Computed values

With r²SCAN+rVV10, we obtain for the (110) surface of rock-salt AgCl (film thickness 3.8 Å) an ionization potential of 6.26 eV. Experimentally, AgCl (Fm-3m) has an ionisation energy of 6 eV (photoemission threshold).
With LDA, we obtain for ordered Sn₀.₅Ge₀.₅O₂ (Cmmm, #65) a mean atomic volume of 10.5 A^3/atom.
With r²SCAN, we obtain for a (112̄0) surface slab of ordered Cd₀.₅Zn₀.₅O (around 8 Å in thickness, indices relative to the ordered structure's axes) an ionization potential of 5.92 eV.
Calculations on ordered Zn₀.₂₅Cd₀.₇₅S₀.₃₇₅Se₀.₆₂₅ (Cm, #8) with HSE yield a calculated electronic band gap of 1.71 eV.
Calculations on an ultrathin sheet of MoPBr (R3m, #160) (4 ML) with GGA-PBE yield a D(E) averaged from about 0.2 eV below to about 0.2 eV above EF of 0.354 states/eV per atom.
Calculations on the (112̄0) surface of LiSbO₃ (R3̄, #148) (film thickness 10.4 Å) with r²SCAN+D3(BJ) yield an ionization potential of 7.64 eV.
Calculations on the Ga(Cd) defect in NaCdSb (Pnma, #62) (1-in-8 replacement) with r²SCAN+rVV10 yield a substitution energy E_sub of 0.65 eV.
With LDA, we obtain for the neutral Cd(Mg) defect (site 2 of 2) in ordered Mg₀.₄Cd₀.₂Zn₀.₄O (R3m, #160) (30 atoms per supercell, pure elements as reference) (remark: doubtful: it includes the strain energy of another functional's geometry) a formation enthalpy of 3.17 eV.
With PBEsol+D3, we obtain for a sheet of beta-GaSe (P63/mmc) (2 layers) a CBM depth below vacuum of 3.84 eV. As measured, GaSe (phase not stated) has an electron affinity of 3.35 eV.
With GGA-PBE, we obtain for the neutral V(In) defect in corundum-type In₂O₃ (supercell of 30 atoms) a net spin magnetisation per cell of 3 Bohr magnetons and a max. atomic spin moment ms of 0.482 Bohr magnetons.
With GGA-PBEsol, we obtain for the (100) surface of In₃AsSb₂ (I4̄m2, #119) (film thickness 4.5 Å) a mean NN distance of 2.698 Å, a separation of the film's two opposite outermost atomic planes of 3.316 Å and a minimum atomic pair distance r_min of 2.583 Å.
Calculations on MoCrAl (I4mm, #107) with GGA-PBEsol yield a D(E) averaged from about 0.2 eV below to about 0.2 eV above EF of 0.891 states/eV per atom and an average vF of 2.762 10⁵ m/s.
With GGA-PBE, we obtain for ordered Mg₀.₅Zn₀.₅O (P4/mmm, #123) a mean atomic volume of 9.9 A^3/atom.
With PBE0@PBE, we obtain for Li₅AlO₄ (Pmmn, #59) a calculated electronic band gap of 7.55 eV.
Calculations on the (100) surface of RuCuAl₄ (I422, #97) (film thickness 12.0 Å) with vdW-DF-C09 yield a D(E) averaged from about 0.2 eV below to about 0.2 eV above EF of 0.506 states/eV per atom.
Calculations on Ga4Sb3P (P-43m) with LDA yield a formation energy from the elements of -0.17 eV atom⁻¹.
Calculations on TiSSe (P3m1) with PBE+D3(BJ) yield a D(E) averaged from about 0.2 eV below to about 0.2 eV above EF of 0.251 states/eV per atom and an average vF of 3.677 10⁵ m/s.
Calculations on the (110) surface of IrSn₂ (Fm3̄m, #225) (film thickness 11.2 Å) with WC (remark: doubtful) yield a D(E) averaged from about 0.2 eV below to about 0.2 eV above EF of 0.526 states/eV per atom.
With BLYP, we obtain for the (110) surface of BeSnP2 (I-42d) (3.8 Å film) an ionization potential of 5.16 eV.
With HSE06@PBE, we obtain for the (100) surface of RbGaF4 (I-4m2) (3.7 Å film) an ionization potential of 9.46 eV.
Calculations on the (001) surface of B1 SrS (film thickness 8.9 Å) with r²SCAN (remark: doubtful: it includes the strain energy of another functional's geometry) yield a surface energy of 0.43 J/m².
With MACE-MPA-0 (machine-learned potential), we obtain for D019 NbCo₃ a mean atomic volume of 12.2 A^3/atom.
Calculations on Ga2Al3 (Immm) with LDA yield a D(E) averaged from about 0.2 eV below to about 0.2 eV above EF of 0.394 states/eV per atom.
Calculations on a neutral N vacancy (site 2 of 6) in In5GaN6 (P3m1) (36-atom cell) with GGA-PBE yield a calculated widest gap in the density of states around EF of 0.274 eV and a calculated energy gap between occupied and unoccupied states of 0.000 eV.
With r²SCAN, we obtain for YV6Sn6 (P6/mmm) a mean atomic volume of 18.5 A^3/atom.
Calculations on a (101) surface slab of BaFe₂As₂ (around 8 Å in thickness) with GGA-PBE (remark: doubtful) yield a D(E) averaged from about 0.2 eV below to about 0.2 eV above EF of 1.038 states/eV per atom.
With GGA-PBE, we obtain for the (110) surface of alpha-CuInSe₂ (film thickness 8.2 Å) (remark: doubtful: it includes the strain energy of another functional's geometry) a surface energy of 0.35 J/m².
Calculations on the (001) surface of Cr₂TiS₄ (C2/m, #12) (film thickness 10.6 Å) with GGA-PBEsol yield an electron work function of 4.78 eV.
With GGA-PBE, we obtain for Si substituting for As (site 2 of 3) in InAl5As6 (P-3m1) (1 in 18) a lattice constant a of 3.844 Å, a c of 18.32 Å, a doped-site bond distance d_avg, averaged over the 6 nearest neighbours of 2.642 Å and a ΔV/V (per-atom volumes) of -0.116 %.
Calculations on the (110) surface of CuSn₄ (Ccce, #68) (film thickness 11.3 Å) with GGA-PBEsol (remark: doubtful) yield a D(E) averaged from about 0.2 eV below to about 0.2 eV above EF of 0.459 states/eV per atom.
With AM05, we obtain for the (001) surface of AgAsO₂ (C2, #5) (film thickness 12.6 Å) a CBM depth below vacuum of 2.73 eV.
With GGA-PBE, we obtain for the Cd(Sc) defect (site 2 of 3) in ScYN₂ (P3m1, #156) (1-in-9 replacement) (remark: doubtful) a net spin magnetisation per cell of 0.278 Bohr magnetons and a max. atomic spin moment ms of 0.019 Bohr magnetons.